First-principles data

Ca2Ge (space group Fm-3m) by GW (G₀W₀@PBE) → calculated band-gap energy 1.14 eV
HgCdBeSe3 (space group P3m1), under biaxial strain of +1% in the (0001) plane by WC → calculated band-gap energy 0.23 eV
C15 ScAl2 (space group Fd-3m) by HSE06 hybrid DFT → calculated band-gap energy 0.00 eV; vs experiment: band gap = 0 eV (C15 (Cu2Mg type), a metal, no gap)
Zn3Co2Ti (space group Cmmm) by DFT (PBEsol) → calculated band-gap energy 0.00 eV